{"formula": "Nb₃Mn₈In", "sg": "#8", "xc": "r2SCAN", "field gradient Vzz (In) [×10²¹ V/m²]": 4.12, "field gradient's asymmetry (In)": 0.93, "quadrupole coupling size (In) [MHz]": 77.0, "highest NQR line (In) [MHz]": 11.9}